PBEsol ΔSCF on r2SCAN+rVV10 geometries predicts that a Pt atom (bonded to 8 C) of intact adsorbed Pt(MeCp)Me3 on bare monoclinic HfO2(-111) (coverage 0.76 per nm²) (remark: not checked against measurements; less sure for a transition metal in a compound) has a core-level Pt 4f7/2 binding-energy shift (relative to Pt bonded to 8 C in gaseous Pt(MeCp)Me3) of 0.00 eV.
DFT-PBEsol predicts that an anatase cell of 16 TiO<sub>2</sub> units with 1 Be and 2 Sb occupying Ti positions (lowest in energy of the arrangements tried, relaxed to σ<sub>ij</sub> = 0, P1 space group, ideal anatase frame with a ≤ b, one domain, fixed-strain response at 0 K) (remark: the same calculation in r2SCAN+rVV10 missed its lab check; the cell is polar, so this may be a frozen ferroelectric's response) has a secant permittivity along a between ±1 MV/cm of 55.0, an induced polarization P<sub>ind</sub> (1 MV/cm, E ∥ a, stiffer sense) of 4.68 μC/cm², an energy storage density at 1 MV/cm along the a axis, in the stiffer sense of 2.26 J/cm³, a P(1 MV/cm) − P(0) along a in the softer sense of 4.88 μC/cm² and a stored energy density at 1 MV/cm along a (softer field polarity) of 2.36 J/cm³.
r2SCAN on r2SCAN+rVV10 geometries gives a slab model of the orthorhombic Pca21 ZrO<sub>2</sub> (100) surface (free-standing, 6 cation layers) (polar axis along c, 1×2 cell, no passivation, 1 Zr replaced by Be with 1 vacant O site(s) per 51 Å² cell, dopants in the middle layers) (remark: not checked against measurements; the doped film is only metastable; includes a rearrangement of a face) a solution energy per Be from wurtzite-type (B4) BeO, precipitating monoclinic ZrO<sub>2</sub> of 2.202 eV per Be and an absolute change in vacuum-level offset upon doping of 0.22 eV.
DFT (r2SCAN) predicts that BAs (F-43m) (under hydrostatic tension) has a separation of the boron–arsenic neighbours most extended by the load under a mean linear strain of 10% of 2.280 angstrom, a separation of the boron–arsenic neighbours most extended by the load under a mean linear strain of 12% of 2.321 angstrom, a separation of the boron–arsenic neighbours most extended by the load under a mean linear strain of 14% of 2.363 angstrom, a separation of the boron–arsenic neighbours most extended by the load under a mean linear strain of 16% of 2.404 angstrom, a separation of the boron–arsenic neighbours most extended by the load under a mean linear strain of 18% of 2.445 angstrom and a separation of the boron–arsenic neighbours most extended by the load under a mean linear strain of 20% of 2.487 angstrom.
PBEsol on r2SCAN+rVV10 geometries gives a freestanding (110)-oriented rutile GeO<sub>2</sub> (P42/mnm) film 6 cation layers thick (2×1 supercell, non-passivated, 2 Y_Ge and 1 V_O in each 36 Å² cell, dopants placed in the outermost cation layer) (remark: the same calculation in r2SCAN+rVV10 missed its lab check) a ΔE<sub>seg</sub> of Y from the middle of the slab (favorable if < 0) of -1.157 eV per Y.
DFT (r2SCAN) predicts that Zn substituting for Cu at the (112)[1-10] symmetric tilt grain boundary in θ-CuAl2 (one solute atom per 0.83 nm²) (remark: not checked against measurements) has a solute binding energy at the most stable site relative to a substitutional site in bulk CuAl<sub>2</sub>, negative if bound of -0.15 eV.
binary-encounter-Bethe (BEB) theory on G0W0 levels//ωB97X-D3(BJ) predicts that gaseous ZnBr2 (name: zinc dibromide) (remark: not checked against measurements) has an E(σ<sub>max</sub>) for electron-impact ionization of 66 eV.
DD-PBE0 on HSE06 geometries gives vanadium (V, which isn't a vacancy) on B's site in BN (F-43m) (charge -1, spin 3/2, about C3v symmetry, nucleus: N with 4 B at 1.56 to 1.59 Å, 3.01 Å from the atom with the most spin, mean of 3 alike) an isotropic ¹⁴N hfcc of 2.63 MHz, a nitrogen-14 anisotropic hyperfine parameter (A∥ − a)/2 of 0.19 MHz, a ¹⁴N quadrupole coupling constant e²qQ/h of 0.22 MHz and an atomic spin population (Voronoi partitioning) of 0.005 electrons.
DFT (r2SCAN) gives a Ga atom (neighbours O at 1.92, 1.93, 1.98 and 2.06 Å; H at 1.66 Å; nearest metal Zn at 2.88 Å; 1.66 Å from the defect) at an O vacancy holding one H (charge +1; as H on metal; the missing O was bonded to 1 In, 1 Ga and 1 Zn; nearest metals Zn at 2.0 Å, Ga at 2.0 Å, In at 2.9 Å, Ga at 3.1 Å and Ga at 3.2 Å) in non-crystalline In–Ga–Zn oxide with [In]:[Ga]:[Zn] = 1:2:1 (remark: such values missed their lab check; a learned potential made the glass) a ⁷¹Ga quadrupole coupling C_Q (eQV_zz/h) of -10.0 MHz and an asymmetry parameter of the nuclear quadrupole interaction of 0.39.
HISS gives an interstitial vanadium atom paired with an Au substitutional in diamond cubic Si (spin state with total moment 1 μB for defect charge +1 and 2 μB for defect charge 0) (remark: may be a broken-symmetry spin state; such values missed their lab check) a reorganization energy in charge state +1, from the optimized geometry of charge state 0 of 0.13 eV, a Huang–Rhys factor for lattice relaxation after the charge-state change 0 → +1, evaluated in charge state +1 of 7.4, an effective phonon energy at charge +1, +1/0 configuration coordinate of 18 meV, a reorganization energy in charge state 0, from the optimized geometry of charge state +1 of 0.11 eV, a Huang–Rhys factor for lattice relaxation after the charge-state change +1 → 0, evaluated in charge state 0 of 6.3 and an effective phonon energy at charge 0, +1/0 configuration coordinate of 18 meV.
DFT (r2SCAN) predicts that a P antisite on the In site (PIn) in cubic InP (F-43m) (overall spin moment 1 μB when the defect charge is +1, 0 μB when it is 0, metastable arrangement when it is 0) (remark: such barriers missed their lab check, and real ones can be far lower) has a classical electron-capture energy barrier from the crossing of the configuration-coordinate curves, initial charge +1 of 0.00 eV, a Marcus electron-capture barrier, q = +1 of 0.00 eV, a classical hole-capture energy barrier from the crossing of the configuration-coordinate curves, initial charge 0 of 0.81 eV and a Marcus barrier height for hole trapping at the defect with charge 0 of 0.65 eV.
DD-PBE0 on HSE06 geometries predicts that Co on Si's site in Si2N2O (Cmc21) (charge -2, spin 3/2, about C1 symmetry, nucleus: Si with 1 O at 1.56 Å and 3 N at 1.74 to 1.75 Å, 3.13 Å from the atom with the most spin) (remark: the isotropic part lacks core polarization) has an isotropic HFCC of ²⁹Si of -4.27 MHz and a b(²⁹Si) (A∥ = a + 2b) of -0.56 MHz.